{"compound": "adsorbed CH3CHCHC on Rh(211)", "method": "optB88-vdW//rev-vdW-DF2", "remark": "the same calculation in rev-vdW-DF2 missed its lab check", "E_f (vs. CH4(g), H2(g)) [eV]": 2.64}
{"compound": "Ru(acac)(CO)2 adsorbed on Ru(0001) precovered with 15.7 Si per nm²", "system": "1.59 nm² cell, acac: acetylacetonate", "method": "rev-vdW-DF2", "remark": "this method missed its lab check on clean surfaces; the search may have missed a lower arrangement of the layer", "formation energy w.r.t. Ru(s) + CH4(g) + H2O(g) + H2(g) [eV]": 6.40}
{"compound": "MoI2 adsorbed on Mo(110)", "method": "RPBE//rev-vdW-DF2", "remark": "the same calculation in rev-vdW-DF2 missed its lab check; a bond is so stretched that an adsorbate may be little more than its pieces; some starts fell apart, so it may be short-lived", "formation energy relative to Mo(s), HI(g) and H2(g) [eV]": -2.97}
{"compound": "O-site F in amorphous In-Zn mixed oxide ([In]:[Zn] = 2:1)", "system": "on a threefold O site with In neighbors at 2.04, 2.05 and 2.11 Å in the pristine host, Fermi energy at the conduction band edge, with respect to ½F2 and ½O2", "method": "DD-PBE0", "remark": "a learned potential made the glass; not checked against measurements; one site in one model", "E^f (q = +1) [eV]": -1.20}
{"compound": "F interstitial defect in amorphous InGaZnO4, cooling rate = 270 K/ps", "system": "site of a twofold-coordinated fluoride anion at charge -1, F–Ga and F–In distances of 2.06 and 2.21 Å respectively, Fermi energy at the conduction band edge, with respect to ½F2", "method": "DD-PBE0", "remark": "a learned potential made the glass; not checked against measurements; one site in one model; includes a lasting rearrangement of the glass", "E^f (q = -1) [eV]": -3.40}
{"compound": "Ta(NH3)Cl3 adsorbed on N-terminated ε-TaN(10-11)", "method": "optB88-vdW//rev-vdW-DF2", "remark": "the same calculation in rev-vdW-DF2 missed its lab check", "formation energy w.r.t. Ta(s) + HCl(g) + NH3(g) + H2(g) [eV]": -7.10}
{"compound": "F interstitial in amorphous In-Ga-O (In:Ga = 1:2)", "system": "site of a twofold-coordinated fluoride anion at charge -1, F–Ga and F–In distances of 1.95 and 2.11 Å respectively, Fermi energy at the conduction band edge, with respect to ½F2", "method": "HSE06", "remark": "a learned potential made the glass; not checked against measurements; one site in one model", "E^f (q = -1) [eV]": -3.63}
{"compound": "O2 molecule at an interstitial site in amorphous InGaZnO with an In:Ga:Zn ratio of 2:1:1", "system": "at a site beside a void where it rests at charge 0 as a triplet O2 molecule, with O bonded to In at 2.61 Å, and O bonded to Zn at 2.30 Å, Fermi level at the conduction band minimum, against O2 gas", "method": "HSE06 (relaxed in HSE06)", "remark": "a learned potential made the glass; not checked against measurements, and a related check on crystals missed; without dispersion; one site in one model; includes a lasting rearrangement of the glass", "E^f (q = -1) [eV]": 0.57, "E^f (q = -2) [eV]": -0.12}
{"compound": "one added water molecule (whole or as two hydroxyls) in amorphous In-Zn oxide (In:Zn = 1:2)", "system": "at a site beside a void where it rests at charge 0 as two hydroxyls, with O bonded to Zn at 1.99 Å, Zn at 2.14 Å, In at 2.27 Å, and O bonded to Zn at 2.09 Å, In at 2.17 Å, Fermi level at the conduction band minimum, against water vapour", "method": "HISS", "remark": "a learned potential made the glass; not checked against measurements, and a related check on crystals missed; without dispersion; one site in one model", "E^f (q = 0) [eV]": -1.79}
{"compound": "oxygen vacancy close to the Si(001)–SiO2 interface in structural model 2", "system": "in a-SiO2 1.4 Å from interface 1, at a site bound to 2 Si, Fermi energy at the Si valence-band edge, against the isolated O2 molecule", "method": "HISS", "remark": "one site in one model; not checked against measurements", "defect formation energy E_f for q = 0 [eV]": 5.25}
{"compound": "O2 molecule at an interstitial site in amorphous InGaZnO with an In:Ga:Zn ratio of 10:1:1", "system": "adjacent to a void, where the 0 charge state is a spin-triplet O2 molecule with one O coordinated to In at 2.64 Å and the other to no cation, EF at the conduction band edge, with respect to gaseous O2", "method": "HSE06 (relaxed in HSE06)", "remark": "a learned potential made the glass; not checked against measurements, and a related check on crystals missed; without dispersion; one site in one model", "E^f (q = 0) [eV]": 1.43, "E^f (q = -1) [eV]": 0.93}
{"compound": "Ir(Me-amd)(CO) adsorbed on Ir(111)", "system": "Me-amd: N,N'-dimethylacetamidinate", "method": "r²SCAN+rVV10//rev-vdW-DF2", "remark": "the same calculation in rev-vdW-DF2 missed its lab check", "formation energy (reference states: Ir(s), CH4(g), NH3(g), H2O(g), H2(g)) [eV]": 5.22}
{"compound": "adsorbed WF2 on W(110)", "method": "optB88-vdW//rev-vdW-DF2", "remark": "the same calculation in rev-vdW-DF2 missed its lab check", "formation energy relative to W(s), HF(g) and H2(g) [eV]": -2.16}
{"compound": "chlorine interstitial (Cl_i) in a-In-Ga-Zn-O with In:Ga:Zn = 1:1:4", "system": "at a site where it rests at charge -1 as a chloride ion, with Cl bonded to Zn at 2.50 Å, Zn at 2.83 Å, In at 2.84 Å, Fermi level at the conduction band minimum, against ½Cl2", "method": "HISS", "remark": "a learned potential made the glass; not checked against measurements; one site in one model", "E^f (q = -1) [eV]": -1.56}
{"compound": "Ni(cyclo[CCHCHCHCH])Cp adsorbed on Ni-terminated δ-Ni2Si(100) (axes b < a < c)", "method": "optB88-vdW//rev-vdW-DF2", "remark": "the same calculation in rev-vdW-DF2 missed its lab check", "formation energy relative to Ni(s), CH4(g) and H2(g) [eV]": 9.31}
{"compound": "CH3N adsorbed on Mo/Si-terminated tetragonal MoSi2(110)", "method": "rev-vdW-DF2", "remark": "this method missed its lab check", "formation energy w.r.t. CH4(g) + NH3(g) + H2(g) [eV]": -0.12}
{"compound": "MoO2(HCl)NCl adsorbed on Mo/N-terminated β-Mo2N(001)", "method": "rev-vdW-DF2", "remark": "this method missed its lab check; some starts fell apart, so it may be short-lived", "formation energy (reference states: Mo(s), HCl(g), NH3(g), H2O(g), H2(g)) [eV]": -4.06}
{"compound": "OH adsorbed on HfN(100) exposing both Hf and N atoms", "method": "rev-vdW-DF2", "remark": "this method missed its lab check; the program warned about an electronic state", "E_f (vs. H2O(g), H2(g)) [eV]": -1.73}
{"compound": "SiH3SiH2 adsorbed on CoSi2(110) exposing both Co and Si atoms", "method": "rev-vdW-DF2", "remark": "this method missed its lab check; a bond is so stretched that an adsorbate may be little more than its pieces", "E_f (vs. SiH4(g), H2(g)) [eV]": -1.71}
{"compound": "chlorine-on-oxygen substitutional defect in amorphous indium-gallium-zinc oxide (In:Ga:Zn molar ratio of 4:2:3)", "system": "on a threefold O site with In neighbors at 2.10, 2.11 and 2.18 Å in the pristine host, Fermi energy at the conduction band edge, with respect to ½Cl2 and ½O2", "method": "r²SCAN", "remark": "a learned potential made the glass; not checked against measurements; one site in one model; may include the glass's own relaxation", "E^f (q = +1) [eV]": 0.84}
{"compound": "Co(PF3)3 adsorbed on CoSi(100) exposing both Co and Si atoms", "method": "optB88-vdW//rev-vdW-DF2", "remark": "the same calculation in rev-vdW-DF2 missed its lab check; some starts fell apart, so it may be short-lived", "formation energy w.r.t. Co(s) + HF(g) + PH3(g) + H2(g) [eV]": -7.96}
{"compound": "SiH3SiH2SiH2 adsorbed on Si-terminated ZrSi2(021) (axes c < a < b)", "method": "rev-vdW-DF2", "remark": "this method missed its lab check", "E_f (vs. SiH4(g), H2(g)) [eV]": -1.51}
{"compound": "CH3C adsorbed on Si-terminated Mo5Si3(110)", "method": "rev-vdW-DF2", "remark": "this method missed its lab check", "E_f (vs. CH4(g), H2(g)) [eV]": 1.36}
{"compound": "cyclo[CH(SiH2)CHCHCHCH] adsorbed on Si/Ti-terminated C54-TiSi2(131) (axes a < b < c)", "method": "RPBE//rev-vdW-DF2", "remark": "the same calculation in rev-vdW-DF2 missed its lab check; an adsorbate has partly split; some starts fell apart, so it may be short-lived", "formation energy w.r.t. SiH4(g) + CH4(g) + H2(g) [eV]": 6.03}
{"compound": "interstitial H near the interface of amorphous HfO2 on amorphous InGaZnO4", "system": "1.8 Å into the amorphous HfO2 from interface 1, bonded to 1 O at charge +1, bonded to 1 In + 1 Zn at charge -1, Fermi level at the VBM of amorphous InGaZnO4, against H2 molecules", "method": "HISS", "remark": "one site in one model; not checked against measurements", "defect formation energy E_f for q = +1 [eV]": -4.12}
{"compound": "SiCl2N(C(CH3)(NCH3))(CH3) adsorbed on Ru/Si-terminated CsCl-type RuSi(110)", "method": "r²SCAN+rVV10//rev-vdW-DF2", "remark": "the same calculation in rev-vdW-DF2 missed its lab check", "formation energy referenced to gas-phase CH4, NH3, SiH4, HCl and H2 [eV]": 0.71}
{"compound": "Ni(PF3)2 adsorbed on the Si-terminated NiSi2(111) surface", "method": "RPBE//rev-vdW-DF2", "remark": "the same calculation in rev-vdW-DF2 missed its lab check", "formation energy w.r.t. Ni(s) + HF(g) + PH3(g) + H2(g) [eV]": -3.10}
{"compound": "O-site F in amorphous In-Zn mixed oxide ([In]:[Zn] = 5:1)", "system": "on a threefold O site with In neighbors at 2.04, 2.11 and 2.15 Å in the pristine host, Fermi energy at the conduction band edge, with respect to ½F2 and ½O2", "method": "HISS", "remark": "a learned potential made the glass; not checked against measurements; one site in one model; includes a lasting rearrangement of the glass", "E^f (q = -1) [eV]": 1.58}
{"compound": "O interstitial in amorphous In-Ga-O (In:Ga = 1:1)", "system": "at a site where it rests at charge 0 as a peroxide ion, with O bonded to In at 2.24 Å, In at 2.39 Å, In at 2.63 Å, and O bonded to In at 2.13 Å, In at 2.17 Å, Ga at 2.34 Å, Fermi level at the conduction band minimum, against ½O2", "method": "HSE06", "remark": "a learned potential made the glass; not checked against measurements, and a related check on crystals missed; one site in one model", "E^f (q = 0) [eV]": 1.07, "E^f (q = -2) [eV]": -1.13}
{"compound": "interstitial H near the interface of Si3N4 on the polar faces of GaN", "system": "5.4 Å into the GaN from interface 2, the N face, (000-1), of GaN against Si3N4, bonded to 1 Ga + 1 N at charge +1, bonded to 3 Ga at charge -1, Fermi level at the VBM of GaN, against H2 molecules", "method": "r²SCAN", "remark": "one site in one model; the H stays a proton, with its electrons on the stack's own atoms; not checked against measurements", "defect formation energy E_f for q = 0 [eV]": 2.83}
{"compound": "adsorbed CH3NH on Cu(111)", "method": "rev-vdW-DF2", "remark": "this method missed its lab check", "formation energy w.r.t. CH4(g) + NH3(g) + H2(g) [eV]": 1.03}
{"compound": "CH3CCH2 adsorbed on TiN(100) exposing both N and Ti atoms", "method": "RPBE//rev-vdW-DF2", "remark": "the same calculation in rev-vdW-DF2 missed its lab check", "E_f (vs. CH4(g), H2(g)) [eV]": 3.90}